NbCrSi [P-62m] by DFT (PBEsol) -> volume 14 Å³/atom